First-principles data

DFT (r2SCAN) predicts that the monoclinic Ti₄W (001) surface (P2₁/m) (20.7 Å thick film) has a D(E) averaged from about 0.2 eV below to about 0.2 eV above E_F of 1.308 states/eV per atom.
DFT-PBEsol predicts that the orthorhombic Hf₃Se (110) surface (Cmcm) (10.1 Å thick film) has a D(E) averaged from about 0.2 eV below to about 0.2 eV above E_F of 0.986 states/eV per atom.
hybrid DFT (HSE06) gives the tetragonal Nb₃Au (110) surface (P4/mmm) (9.5 Å thick film) (remark: doubtful) a D(E) averaged from about 0.2 eV below to about 0.2 eV above E_F of 0.771 states/eV per atom.
r2SCAN+rVV10 predicts that the hexagonal Al₅Si (101̄0) surface (P6̄2m) (16.9 Å thick film) has a D(E) averaged from about 0.2 eV below to about 0.2 eV above E_F of 0.394 states/eV per atom.
PBEsol+SOC gives tetragonal SrFeCoSi₂ (I4̄m2) a D(E) averaged from about 0.2 eV below to about 0.2 eV above E_F of 0.613 states/eV per atom.
DFT (LDA) gives a freestanding sheet of monoclinic TaCoTe₂ (P2₁/c) (1 layer thick) a D(E) averaged from about 0.2 eV below to about 0.2 eV above E_F of 0.603 states/eV per atom.
DFT-PBEsol gives tetragonal ZrTiSn (I4/mmm) a D(E) averaged from about 0.2 eV below to about 0.2 eV above E_F of 1.029 states/eV per atom, a degree of spin polarisation around E_F of -7.85 % and a highest spin magnetic moment among all atomic sites of 0.216 μ_B.
hybrid DFT (HSE06) gives the orthorhombic HfCrAl₄ (001) surface (Pmma) (6.6 Å thick film) a D(E) averaged from about 0.2 eV below to about 0.2 eV above E_F of 0.300 states/eV per atom and a highest spin magnetic moment among all atomic sites of 3.642 μ_B.
hybrid DFT (HSE06) predicts that a thin (101̄0)-oriented layer of Ca₃MnGa₃Ge₂ (film thickness ~12 Å, plane indexed on the ordered lattice) has a D(E) averaged from about 0.2 eV below to about 0.2 eV above E_F of 0.293 states/eV per atom, a degree of spin polarisation around E_F of -14.32 % and a highest spin magnetic moment among all atomic sites of 4.185 μ_B.
DFT-PBEsol predicts that the tetragonal CrIr₂Rh (100) surface (I4̄m2) (7.5 Å thick film) has a D(E) averaged from about 0.2 eV below to about 0.2 eV above E_F of 1.154 states/eV per atom, a degree of spin polarisation around E_F of 23.42 % and a highest spin magnetic moment among all atomic sites of 2.332 μ_B.
DFT (r2SCAN) predicts that the tetragonal YAu₂Ga₂ (100) surface (I4/mmm) (7.9 Å thick film) has a D(E) averaged from about 0.2 eV below to about 0.2 eV above E_F of 0.562 states/eV per atom.
DFT-PBEsol gives a thin (010)-oriented layer of Ca₂PdAu (roughly 9 angstroms thick, using the ordered phase's crystallographic axes, outermost gold atoms replaced by zinc) a D(E) averaged from about 0.2 eV below to about 0.2 eV above E_F of 0.505 states/eV per atom.